1. ordered Hf0.5Zr0.5O2 (Pc), tungsten replacing hafnium, polar orthorhombic phase, Hf and Zr in alternate (001) planes, charge +1, spin 1/2, about C1 symmetry, nucleus: Hf with 7 O at 2.02 to 2.26 Å, 3.79 Å from the atom with the most spin: DFT-HSE06 (remark: hardly checked against measurements for such a metal; the isotropic part lacks core polarization) A_iso(¹⁷⁷Hf) 1.88 MHz, dipolar ¹⁷⁷Hf hyperfine coupling constant T (A∥ = a_iso + 2T) 0.22 MHz